First-principles data

Crystal & Space group & Method & Permittivity at 633 nm (ε1) & Permittivity at 633 nm (ε2) \\
\hline
Sr2IrO3 & Immm & DFT-r2SCAN & 3.0 & 2.4 \\
hexagonal ZrRh6Ge4 & P-6m2 & DFT-r2SCAN & 4.0 & 23 \\